First-principles data

At the r2SCAN level, an O atom (bonded to 4 In; 3.67 Å from the defect) at an O vacancy (charge +2; the missing O was bonded to 3 In; nearest metals In at 2.5 Å, In at 2.7 Å, In at 2.8 Å, In at 2.9 Å and In at 3.6 Å) in amorphous In2O3 (remark: such values missed their lab check; a learned potential made the glass) shows a ¹⁷O quadrupolar coupling constant C_Q of 1.54 MHz and a quadrupolar asymmetry parameter η$_Q$ of 0.35. According to HSE06, the vacancy-As pair (V$_{\mathrm{Ga}}$–As$_{\mathrm{N}}$) in hexagonal GaN (lowest formation energy configuration for each q) (remark: not checked against measurements) has an Ω$_{rel}$ for q = -2 with E$_F$ at the valence-band maximum of 9.3 Å^3, a relaxation volume of the defect with charge -2, electron chemical potential at the CBM of -2.9 Å^3, a strain derivative of the defect formation energy, dE_f/dε, for biaxial tension in the (001) plane, q = -2, E$_F$ at the VBM of -71 meV/%, a rate of change of the formation energy with uniaxial-stress tensile strain along [100], q = -2, Fermi energy at the valence band edge, lowest value over orientations of -85 meV/% and a formation energy change per unit tensile strain under [100] uniaxial stress, highest value over orientations, q = -2, E$_F$ at the valence band maximum of 6 meV/%. According to rev-vdW-DF2, the reaction Mo((CH3)3CNH)(NH)* + H* → Mo(NH)* + (CH3)3CNH2* on Mo/N-terminated β-Mo2N(001) (remark: this method puts whole depositions too far uphill; the program warned about an electronic state) has a reaction energy at infinite separation of the adsorbed species of 1.27 eV. According to LAK + Landauer transport, the Σ57 (227)[1-10] symmetric tilt grain boundary in bcc Mo (remark: the same calculation in r2SCAN missed its lab check) has a resistance–area product (RA) of 0.963 fΩ m², a mean probability of electron backscattering at the interface of 53.2 % and a G/A (Landauer) of 0.5529 ×10¹⁵ S/m². At the rev-vdW-DF2 level, an ordered monolayer of the silanetriol C11H26O3Si (O-H* + R-Si(OH)3 → O-Si(OH)2R* + H2O, R = undecyl) on α-quartz SiO$_2$(0001) surface with a geminal silanol density of 9.7 nm⁻² (3.25 molecules/nm², 2 per cell) (remark: this kind of calculation missed its lab check; the silanes aren't cross-linked; includes a rearrangement of the surface) shows a height of the monolayer's topmost atom above that of the uncoated surface, excluding hydrogen atoms of 10.5 Å. According to HSE06, the Li-B pair (Li$_{\mathrm{Al}}$–B$_{\mathrm{Al}}$) in wurtzite AlN (No. 186) (lowest formation energy configuration for each q) (remark: not checked against measurements) has a formation energy relative to the unstrained crystal at -1.5% hydrostatic volume strain, charge -1, Fermi energy at the valence band edge of -127 meV, a formation energy relative to the unstrained crystal at +1.5% hydrostatic volume strain, charge -1, Fermi energy at the valence band edge of 113 meV, a formation energy at -2% (001) biaxial strain relative to the unstrained crystal, charge state -1, Fermi level at the valence band maximum of -78 meV, a formation energy at +2% (001) biaxial strain relative to the unstrained crystal, charge state -1, Fermi level at the valence band maximum of -48 meV, a ΔE$_{form}$ (-1% strain, uniaxial stress ∥ [100], q = -1, E$_F$ at VBM, most stable orientation) of -20 meV and a ΔE$_{form}$ (+1% strain, uniaxial stress ∥ [100], q = -1, E$_F$ at VBM, most stable orientation) of -28 meV. At the PBE0-D3(BJ)/SMD//B3LYP-D4 with no outer waters level, the aqueous conversion of [Ge(OH)(H2O)3]⁺ (seesaw, singlet) to [Ge(OH)(H2O)2]⁺ (trigonal pyramidal, singlet) (balanced by liquid water) (remark: not checked against measurements) shows a standard Gibbs energy difference (products − reactants) at 25 °C of -7.7 kJ mol⁻¹. At the rev-vdW-DF2 level, O adsorbed on Si-terminated CoSi$_2$(111) (O coverage 2.0 atoms/nm², lowest-energy site) shows a frequency ν of the softest of the three localized O modes with the host held fixed of 177 cm-1, a vibrational wavenumber of O in the frozen host (intermediate mode of three) of 353 cm-1 and a largest of the three oxygen vibration frequencies in the rigid-lattice approximation of 708 cm-1. According to rev-vdW-DF2, *CH$_2$CH$_2$CHC → *CHCH$_2$CHC + *H over Rh(211) (remark: this method missed its lab check) has a transition-state energy relative to the adsorbed reactant of 0.45 eV. According to r²SCAN+rVV10, the reaction HfCp(NMe2)3 → Hf(C5H5)(NMe2)2* + NMe2* (HfCp(NMe2)3 = (cyclopentadienyl)tris(dimethylamido)hafnium) on amorphous TiO2 with 4.1 OH per nm² (1.46 nm² cell) (remark: one patch of a glass that a learned potential made) has a d$_{TS}$(Hf–O) of the bond formed in the reaction of 2.12 Å, a d$_{TS}$(N–Ti) of the bond formed in the reaction of 1.99 Å, a d$_{TS}$(Hf–N) of the bond cleaved in the reaction of 2.94 Å and a minimum possible magnitude of the transition state's imaginary frequency of 41 cm-1. At the CCSD(T)//ωB97X-D3(BJ) level, gaseous Al(OH2) (name: aquaaluminium) (remark: not checked against measurements) shows a VDE of the rearranged anion of 1.37 eV. At the r²SCAN ΔSCF on r²SCAN+rVV10 geometries level, a C atom (in C6H14NSi; bonded to 3 H and C; one of 4 alike) of reacted SiH3(NiPr2) (split into C6H14NSi (on Ir) and 3 × H (on Ir)) on clean Ir(111) (at a coverage of 0.98/nm²) (remark: not checked against measurements; other products may be lower; the hole is probably overscreened in this small cell; a charge-transfer final state, so the main line may lie higher) shows an E$_B$(C 1s) + Φ(adsorbate-free surface) − E$_B$(C 1s, C bonded to 3 H and C in SiH$_3$(NiPr$_2$) gas) of -0.06 eV and a screening contribution to the C 1s binding energy shift with respect to C bound to 3 H and C in gaseous SiH$_3$(NiPr$_2$) (adsorbate-free surface work function added) of -1.35 eV. According to r²SCAN+rVV10, a single palladium atom adsorbed on a suspended InSe monolayer (remark: not checked against measurements) has a binding energy of the free neutral atom to the sheet (positive if bound) of 3.15 eV. According to PBEsol on rescaled r²SCAN geometries, a free-standing (111) slab, 0.62 nm thick, of cubic Cu (No. 225) (3 layers of atoms, upper face decorated with ordered hydrogen adatoms (9 nm⁻²), J ∥ [1-21], T = 300 K) (remark: not checked against measurements) has a ballistic-limit G/W of 6.05 G₀/nm, a conductance per unit cross-section in the ballistic limit of 0.760 ×10¹⁵ S/m², an area-normalized ballistic conductance relative to bulk of 0.668, a conductivity relative to bulk at the same constant relaxation time of 0.491 and a ballistic conductance ratio G/G$_{clean}$ (same crystallographic direction) of 0.631. At the HSE06 level, O-deficient site (V_O) with 2 F added, close to the a-HfO$_2$/a-InGa$_3$Zn$_2$O$_8$ interface (1.0 angstroms inside the HfO$_2$ (amorphous) from interface 1) (remark: one site in one model; includes a wider rearrangement of the stack; a lower structure may be missing; not checked against measurements) shows a ΔE$_{pass}$ relative to F$_2$ molecules, E$_F$ at mid-gap of a-InGa$_3$Zn$_2$O$_8$ (negative = exothermic) of -5.08 eV and a passivation reaction energy ΔE (reactants 2 HF, product H$_2$, negative if exothermic), E$_F$ at amorphous InGa$_3$Zn$_2$O$_8$ midgap of 0.73 eV. At the transition-state theory on ωB97M(2)//PBE0-D3(BJ) level, the gas-phase reaction HfEt4 → HfHEt3 + C2H4 (remark: not checked against measurements; the saddle lies below the separated products) shows a log10 k$_{uni}$ (s⁻¹) in the high-pressure limit at 200 °C of -0.5, a log10 k$_{uni}$ (s⁻¹) in the high-pressure limit at 300 °C of 1.7 and a log10 k$_{uni}$ (s⁻¹) in the high-pressure limit at 400 °C of 3.3. At the rev-vdW-DF2 on r²SCAN+rVV10 geometries level, one CO2 molecule in hydrogenated amorphous silicon carbonitride (SiCN:H) with 39% H (modelled as Si36N22C28H54) (remark: not checked against measurements; the glass is a bond-switching model; for the intact gas, which may also react with the glass; in some cells the top is approximate, as no saddle converged) shows a median percolation barrier for permeation through 5 glass cells, each measured from the free gas of 0.32 eV and an activation energy for diffusion, from the most stable site to the top of the easiest path through the glass (median of 5 cells) of 0.70 eV. At the ωB97M-V/SMD//B3LYP-D4 level, the hydrolysis of the Si–F bond in SiH$_2$(SiH$_3$)–F (a cluster model of halogen-etched silicon) in aqueous solution (in neat water with 3 additional explicit waters, associative route) (remark: this method missed its lab check; the change with temperature is unreliable) shows a maximum Gibbs energy rise from the reactants or any minimum to a later transition state at 80 °C of 75.4 kJ mol⁻¹, a per-bond log10 TST rate (rate in s⁻¹) in water alone at T = 80 °C of 1.7, a maximum Gibbs energy rise from the reactants or any minimum to a later transition state at 160 °C of 88.5 kJ mol⁻¹ and a per-bond log10 TST rate (rate in s⁻¹) in water alone at T = 160 °C of 2.3. According to PBEsol with a finer k-mesh on r²SCAN+rVV10 geometries, an MFM capacitor of tetragonal (P4mm) BaTiO$_3$ (001) with its Ir-terminated IrAl(001) top and bottom electrodes shorted (16 cation planes thick, ending in TiO2 below and BaO above, CsCl-type IrAl strained to fit the film, abrupt single-domain model, polarized toward the top interface) (remark: the same calculation in HSE06 missed its lab check; the electrode is strained by up to 6.2%; a band edge may be pinned at the Fermi level) has an electron Schottky barrier height with polarization pointing away from the interface of 0.26 eV, an electron Schottky barrier height with polarization pointing toward the interface of 0.63 eV, a hole injection barrier at the electrode from which the polarization points away of 1.57 eV and a hole barrier height for polarization directed toward the interface of 1.21 eV. According to ωB97M-V//ωB97X-D3(BJ), the gas-phase dissociation Ta(allyl)Cl4 → Ta(allyl)Cl3 + Cl (remark: not checked against measurements) has a bond dissociation energy at 0 K of 3.29 eV. According to r2SCAN, a Ga atom (bonded to 4 O at 1.82 to 1.88 Å) in melt-quenched amorphous InGaZnO$_4$ (quench rate 3 K/ps) (quenched sample no. 5, free of defects) (remark: such values missed their lab check; a learned potential made the glass) has a ⁷¹Ga quadrupole coupling C_Q (eQV_zz/h) of 12.1 MHz and a quadrupolar asymmetry parameter η$_Q$ of 0.77. At the transition-state theory on rev-vdW-DF2//r²SCAN+rVV10 level, the reaction BH3 → BH2* + H* (dissociative adsorption) on clean Ru(0001) (surface cell area 1.01 nm²) (remark: r2SCAN+rVV10 missed its lab check on barriers) shows a base-10 logarithm of the rate constant (s⁻¹) at 100 °C, with the adsorbed state as the initial state of 10.0, a base-10 logarithm of the rate constant (s⁻¹) at 200 °C, with the adsorbed state as the initial state of 10.8, a base-10 logarithm of the rate constant (s⁻¹) at 300 °C, with the adsorbed state as the initial state of 11.3 and a base-10 logarithm of the rate constant (s⁻¹) at 400 °C, with the adsorbed state as the initial state of 11.6. At the r²SCAN+rVV10 level, acetic acid adsorbed on a free monolayer of h-BN (molecularly adsorbed at 0.74 per nm²) shows a shortest nonbonded distance from O of the adsorbed species to B of the substrate surface of 3.10 Å, a largest adsorption-induced change in C-O bond length of 0.003 Å, a largest adsorption-induced change in C-H bond length of 0.001 Å and a largest adsorption-induced change in O-H bond length of 0.001 Å. At the PBEsol level, oxygen atom occupying an interstitial hole at the Σ3 (111)[1-10] symmetric tilt CSL boundary in CsCl-structure RhAl (1 solute atom per 0.61 nm²) (remark: not checked against measurements) shows a segregation energy of the most favorable segregation site, with respect to an interstitial site in bulk RhAl (negative for binding) of -1.20 eV.